DFT results

GGA-PBE gives a (100) slab of orthorhombic BaSi (Cmcm) (d_slab = 5.0 Å) an electron work function of 2.31 eV.
LAK gives an isolated sheet of monoclinic ZrSSe (C2/m) (1-layer-thick film) a calculated direct band gap of 1.179 eV.